Calculated properties

TPSS predicts that the (110) face of pyrite-type GeN₂ (8.3 Å thick) has a work function of 4.98 eV.

HSE06 predicts that the (100) surface of FeRhPd in P4/nmm (6.7 Å film) (remark: doubtful) has a work function of 4.07 eV.

r²SCAN gives the (10-10) surface of Pd6SiSb2 in P-62m (6.0 Å film) a work function of 4.71 eV.

GGA-PBEsol predicts that the (101) face of Fe₆Co in I4/mmm (8.3 Å thick) has a work function of 4.07 eV.

GGA-PBEsol gives the (110) surface of FePd2Au in P4/mmm (7.8 Å film) a work function of 5.00 eV.

GGA-PBEsol predicts that the (112̄0) face of AgInSn in R3m (8.4 Å thick) has a work function of 4.11 eV.

WC gives a (100) slab of ScAlGe (~8 Å thick, indexed on the ordered crystal's axes) a work function of 3.27 eV.

LDA gives the (10-11) surface of Ti7Cr6 in R-3m (4.1 Å film) a work function of 3.36 eV.